{"compound": "Lu3Ni2Ge3", "space_group": "Cmcm", "system": "r2SCAN structure, axes a < b < c", "method": "r2SCAN+SOC", "ρλ along the a axis at constant λ [×10⁻¹⁶ Ω m²]": 21.1, "product of bulk resistivity and electron mean free path for current along b, with constant mean free path [×10⁻¹⁶ Ω m²]": 30.2, "resistivity–mean free path product for transport along c, constant-λ approximation [×10⁻¹⁶ Ω m²]": 46.1, "resistivity × mean free path (constant MFP, based on direction-averaged conductivity) [×10⁻¹⁶ Ω m²]": 29.4}
{"compound": "LaAuSb", "space_group": "P63/mmc", "system": "r2SCAN structure", "method": "r2SCAN meta-GGA", "remark": "without dispersion, so weakly bound layers or chains may lie too far apart; its Fermi surface is small, so slight doping could change this greatly", "ρλ along the a axis at constant λ [×10⁻¹⁶ Ω m²]": 299, "resistivity–mean free path product for transport along c, constant-λ approximation [×10⁻¹⁶ Ω m²]": 563, "resistivity × mean free path (constant MFP, based on direction-averaged conductivity) [×10⁻¹⁶ Ω m²]": 355}
{"compound": "B2 AuCd", "space_group": "Pm-3m", "method": "HSE06 hybrid DFT", "remark": "not checked against measurements; the lattice has imaginary phonons at 295 K in one or more functionals", "resistivity–mean free path product, constant-λ approximation [×10⁻¹⁶ Ω m²]": 9.32}
{"compound": "Y5Al3C4", "space_group": "P4/mbm", "system": "r2SCAN structure", "method": "r2SCAN+SOC", "ρλ along the a axis at constant λ [×10⁻¹⁶ Ω m²]": 38.9, "resistivity–mean free path product for transport along c, constant-λ approximation [×10⁻¹⁶ Ω m²]": 23.8, "resistivity × mean free path (constant MFP, based on direction-averaged conductivity) [×10⁻¹⁶ Ω m²]": 32.1}
{"compound": "LuPtGe", "space_group": "Pnma", "system": "after r2SCAN structural relaxation, unit cell with b < a < c", "method": "r2SCAN meta-GGA", "ρλ along the a axis at constant λ [×10⁻¹⁶ Ω m²]": 20.8, "product of bulk resistivity and electron mean free path for current along b, with constant mean free path [×10⁻¹⁶ Ω m²]": 11.6, "resistivity–mean free path product for transport along c, constant-λ approximation [×10⁻¹⁶ Ω m²]": 26.0, "resistivity × mean free path (constant MFP, based on direction-averaged conductivity) [×10⁻¹⁶ Ω m²]": 17.4}
{"compound": "SrAu3Ge", "space_group": "P4/nmm", "system": "geometry optimized at the r²SCAN level", "method": "HSE06 hybrid DFT", "ρλ along the a axis at constant λ [×10⁻¹⁶ Ω m²]": 16.2, "resistivity–mean free path product for transport along c, constant-λ approximation [×10⁻¹⁶ Ω m²]": 11.2, "resistivity × mean free path (constant MFP, based on direction-averaged conductivity) [×10⁻¹⁶ Ω m²]": 14.1}
{"compound": "ReAl12", "space_group": "Im-3", "system": "r2SCAN structure", "method": "GGA-PBEsol", "resistivity–mean free path product, constant-λ approximation [×10⁻¹⁶ Ω m²]": 23.1}
{"compound": "YNiSi", "space_group": "Pnma", "system": "r2SCAN structure, axes b < a < c", "method": "r2SCAN+SOC", "ρλ along the a axis at constant λ [×10⁻¹⁶ Ω m²]": 24.7, "product of bulk resistivity and electron mean free path for current along b, with constant mean free path [×10⁻¹⁶ Ω m²]": 9.86, "resistivity–mean free path product for transport along c, constant-λ approximation [×10⁻¹⁶ Ω m²]": 22.1, "resistivity × mean free path (constant MFP, based on direction-averaged conductivity) [×10⁻¹⁶ Ω m²]": 16.0}